Computed values

[harmonic transition-state theory on RPBE//rev-vdW-DF2] C₂H₄* + O* -> CH₂CH* + OH* on Ru (0001): common logarithm of the rate constant of the forward reaction in s⁻¹ per site, at 200 °C and unit coverages = -0.6, common logarithm of the rate constant of the forward reaction in s⁻¹ per site, at 300 °C and unit coverages = 1.9, common logarithm of the rate constant of the forward reaction in s⁻¹ per site, at 400 °C and unit coverages = 3.6, log10(k_rev/s⁻¹) at 300 °C, per site at unit coverages = 4.5